First-principles data

* hcp aluminium: DFT (PBE) density of states within about 0.2 eV of the Fermi level 0.426 states/eV per atom, mean Fermi velocity 14.68 10⁵ m/s